Calculated properties

We ran r²SCAN+SOC on BiInS2 (C2/c) (remark: The undoped crystal's own electrons and holes change the coefficient by 10 μV/K or more up to 10²¹ per cm³ at 300 K, up to 10²¹ at 600 K and up to 10²¹ at 900 K, and the second set's often at heavier doping and lower temperature too. Those values, of which some even have their sign reversed, hang on the overlap, and on giving electrons and holes the same relaxation time. r2SCAN can close a real gap. HSE06 gives these bands no gap) and found that its undoped carriers of each sign (300 K) is 3.1e+21 per cm³, its undoped carriers of each sign (600 K) is 3.1e+21 per cm³ and its undoped carriers of each sign (900 K) is 3.1e+21 per cm³.
We ran r²SCAN+SOC on tetragonal HfGeTe (P4/nmm) (remark: The undoped crystal's own electrons and holes change the coefficient by 10 μV/K or more up to 10²¹ per cm³ at 300 K, up to 10²¹ at 600 K and up to 10²¹ at 900 K, and the second set's often at heavier doping and lower temperature too. Those values, of which some even have their sign reversed, hang on the overlap, and on giving electrons and holes the same relaxation time. r2SCAN can close a real gap. HSE06 gives these bands no gap) and found that its undoped carriers of each sign (300 K) is 8.3e+20 per cm³, its undoped carriers of each sign (600 K) is 8.6e+20 per cm³ and its undoped carriers of each sign (900 K) is 9.1e+20 per cm³.
When tetragonal ordered AlSb0.5As0.5 (I-42d) is calculated with HSE06+SOC, the undoped carriers of each sign (900 K) is 2e+15 per cm³.
When tetragonal Cs2PdI2Br4 (I4/mmm) is calculated with HSE06+SOC, the undoped carriers of each sign (600 K) is 3.7e+15 per cm³ and the undoped carriers of each sign (900 K) is 2.2e+17 per cm³.
We ran r²SCAN+SOC on SnGeS3 (P21/c) and found that its undoped carriers of each sign (900 K) is 5e+15 per cm³.
We ran r²SCAN+SOC on zinc-blende BP (F-43m) and found that its undoped carriers of each sign (900 K) is 2.2e+16 per cm³.
We ran r²SCAN+SOC on trigonal CaCd2As2 (calcium cadmium arsenide) (P-3m1) (remark: The undoped crystal's own electrons and holes change the coefficient by 10 μV/K or more up to 10¹⁸ per cm³ at 900 K, and the second set's often at heavier doping and lower temperature too. Those values hang on the gap, and on giving electrons and holes the same relaxation time. r2SCAN usually makes a gap too narrow. HSE06 gives these bands a gap of 0.87 eV) and found that its undoped carriers of each sign (600 K) is 1.2e+16 per cm³ and its undoped carriers of each sign (900 K) is 2.8e+17 per cm³.
When monoclinic Ta2NiSe7 (tantalum nickel selenide) (C2/m) is calculated with r²SCAN+SOC (remark: The undoped crystal's own electrons and holes change the coefficient by 10 μV/K or more up to 10²⁰ per cm³ at 300 K, up to 10²¹ at 600 K and up to 10²¹ at 900 K, and the second set's often at heavier doping and lower temperature too. Those values, of which some even have their sign reversed, hang on the overlap, and on giving electrons and holes the same relaxation time. r2SCAN can close a real gap. HSE06 gives these bands no gap), the undoped carriers of each sign (300 K) is 2.4e+20 per cm³, the undoped carriers of each sign (600 K) is 2.9e+20 per cm³ and the undoped carriers of each sign (900 K) is 3.6e+20 per cm³.
When Pt3Ga7 (Im-3m) is calculated with HSE06+SOC, the undoped carriers of each sign (300 K) is 2.7e+21 per cm³, the undoped carriers of each sign (600 K) is 2.7e+21 per cm³ and the undoped carriers of each sign (900 K) is 2.7e+21 per cm³.
We ran r²SCAN+SOC on tetragonal LiBeAs (lithium beryllium arsenide) (P4/nmm) and found that its undoped carriers of each sign (900 K) is 1.6e+16 per cm³.
We ran HSE06+SOC on monoclinic BiP5 (bismuth phosphide) (P21/m) and found that its undoped carriers of each sign (300 K) is 4.1e+19 per cm³, its undoped carriers of each sign (600 K) is 7.6e+19 per cm³ and its undoped carriers of each sign (900 K) is 1.2e+20 per cm³.
When monoclinic BiRuSe (bismuth ruthenium selenide) (P21/c) is calculated with r²SCAN+SOC (remark: The undoped crystal's own electrons and holes change the coefficient by 10 μV/K or more up to 10¹⁹ per cm³ at 600 K and up to 10²⁰ at 900 K, and the second set's often at heavier doping and lower temperature too. Those values, of which some even have their sign reversed, hang on the gap, and on giving electrons and holes the same relaxation time. r2SCAN usually makes a gap too narrow. HSE06 gives these bands a gap of 0.80 eV), the undoped carriers of each sign (300 K) is 7.5e+15 per cm³, the undoped carriers of each sign (600 K) is 2.1e+18 per cm³ and the undoped carriers of each sign (900 K) is 2.1e+19 per cm³.